Calculations on trifluoroacetylacetone (enol) adsorbed on a free monolayer of MoS2 (coverage 0.72 per nm², intact) with r2SCAN+rVV10 yield a net Bader charge on the adsorbate of -0.03 e and a vacuum level shift on adsorption of -0.10 eV.
With r2SCAN+rVV10, we obtain for HfF4 adsorbed on bare Mo(110) (coverage 0.89 per nm², intact) a net Bader charge on the adsorbate of -0.66 e and a work function change on adsorption of 0.24 eV.
Calculations on CH$_{2}$OH adsorbed on the (110) facet of Mo$_{3}$Si with Si as the terminating layer with rev-vdW-DF2 yield a net Bader charge on the adsorbate of -0.63 e, a work function change on adsorption (one adsorbate per 1.35 nm²) of -0.24 eV and a highest harmonic wavenumber of the adsorbate of 3520 cm-1.
With rev-vdW-DF2, we obtain for adsorbed AlH$_{3}$F on Ru(0001) a net Bader charge on the adsorbate of 0.25 e, a work function change on adsorption (one adsorbate per 1.02 nm²) of 0.43 eV and a highest harmonic wavenumber of the adsorbate of 1732 cm-1.
Calculations on SiMe3(NMe2) adsorbed on aminated monoclinic HfO2(001), with 3.8 bridging NH2 and 3.8 bridging OH per nm² (coverage 0.95 per nm², intact) with r2SCAN+rVV10 (remark: the surface is metastable, as it has a lower form) yield a net Bader charge on the adsorbate of 0.01 e and a vacuum level shift on adsorption of -0.22 eV.
With rev-vdW-DF2, we obtain for CH3C(CH3)N adsorbed on Si-terminated TaSi2(10-12) a net Bader charge on the adsorbate of -0.78 e, a work function change on adsorption (one adsorbate per 1.53 nm²) of -0.81 eV and a highest harmonic wavenumber of the adsorbate of 3033 cm-1.
Calculations on Hf(MeCp)2Me(OMe) adsorbed on hydroxylated anatase TiO2(001), with 4.7 terminal OH per nm² (coverage 0.39 per nm², intact) with r2SCAN+rVV10 (remark: the real surface's reconstruction is left out) yield a net Bader charge on the adsorbate of 0.10 e and a vacuum level shift on adsorption of -0.34 eV.
With rev-vdW-DF2, we obtain for cyclo[CH2CH2CHCHCH] adsorbed on Rh(211) a net Bader charge on the adsorbate of -0.05 e, a work function change on adsorption (one adsorbate per 1.07 nm²) of -0.71 eV and a highest harmonic wavenumber of the adsorbate of 3094 cm-1.